Calculated properties

Ru5Si4Ta (P4/mmm, No. 123) by AM05+SOC => electronic DOS in a window of about ±0.2 eV centered on the Fermi energy 0.373 states/eV per atom
NNb2Ta (Cmmm, No. 65), lattice parameters set to TaCr2N values by HSE06 => electronic DOS in a window of about ±0.2 eV centered on the Fermi energy 0.436 states/eV per atom, average v_F 5.616 10⁵ m/s
RuSi2 (I4/mcm, No. 140), lattice parameters set to CoSi2 values by PBEsol => electronic DOS in a window of about ±0.2 eV centered on the Fermi energy 0.582 states/eV per atom
ZrWCoSi2 (I-4m2), -3% biaxial strain in the (110) plane by PBEsol => electronic DOS in a window of about ±0.2 eV centered on the Fermi energy 0.843 states/eV per atom, spin polarization around the Fermi energy -25.23 %, maximum site-projected spin moment 0.635 Bohr magnetons, E(ε) − E(0) 28.83 meV/atom, average in-plane normal stress (+ tensile, − compressive) -10.38 GPa
AgCo3Ni2 (P4/mmm, No. 123) by PBEsol => electronic DOS in a window of about ±0.2 eV centered on the Fermi energy 1.276 states/eV per atom, spin polarization around the Fermi energy -77.72 %, arithmetic mean of the Voigt and Reuss shear moduli 84.32 GPa, isotropic Young's modulus in the Voigt–Reuss–Hill (VRH) scheme 221.9 GPa, elastic constant C11 370.7 GPa, elastic constant C12 95.60 GPa
D019 InSc3 by r²SCAN+SOC => electronic DOS in a window of about ±0.2 eV centered on the Fermi energy 1.782 states/eV per atom
HfTiNbPd (P4mm) by AM05+SOC => electronic DOS in a window of about ±0.2 eV centered on the Fermi energy 0.853 states/eV per atom, average v_F 3.740 10⁵ m/s
AgRu2 (P63/mmc) by HSE06 => electronic DOS in a window of about ±0.2 eV centered on the Fermi energy 0.659 states/eV per atom
AlCo2Ge2 (P-3m1, No. 164), +1% isotropic strain within the (0001) plane by SCAN => electronic DOS in a window of about ±0.2 eV centered on the Fermi energy 0.360 states/eV per atom
AuPd4Sn (C2/m, No. 12), -1.5% axial strain in the [001] direction by PBEsol => electronic DOS in a window of about ±0.2 eV centered on the Fermi energy 0.430 states/eV per atom, E(ε) − E(0) 1.573 meV/atom, uniaxial stress σ (positive in tension) -2.179 GPa
C2HfNb (R-3m, No. 166), +2% isotropic strain within the (11-20) plane by PBEsol (remark: doubtful: the average over energy may be far from the value at the Fermi level itself, and can even change the other way) => electronic DOS in a window of about ±0.2 eV centered on the Fermi energy 0.327 states/eV per atom
CsCl-type MnNi, under uniaxial strain of +4.5% in the [001] direction, other dimensions fixed by r²SCAN+SOC => electronic DOS in a window of about ±0.2 eV centered on the Fermi energy 0.438 states/eV per atom, maximum site-projected spin moment 3.884 Bohr magnetons, max. abs. orbital moment on a single atom 0.049 Bohr magnetons
Mn2Pt3 (I4/mmm, No. 139) by r²SCAN (remark: not the ground state) => electronic DOS in a window of about ±0.2 eV centered on the Fermi energy 0.373 states/eV per atom, spin polarization around the Fermi energy 9.87 %, arithmetic mean of the Voigt and Reuss shear moduli 74.75 GPa, isotropic Young's modulus in the Voigt–Reuss–Hill (VRH) scheme 198.4 GPa, elastic constant C11 306.0 GPa, elastic constant C12 108.3 GPa
V4GaSiN2 (P-6m2) by LDA => electronic DOS in a window of about ±0.2 eV centered on the Fermi energy 0.841 states/eV per atom
ordered GaAs0.5Sb0.5 (P4/nmm, No. 129) by HSE06 (remark: doubtful) => electronic DOS in a window of about ±0.2 eV centered on the Fermi energy 0.245 states/eV per atom
N2Sc3 (R-3m, No. 166) by LDA (VWN) => electronic DOS in a window of about ±0.2 eV centered on the Fermi energy 0.618 states/eV per atom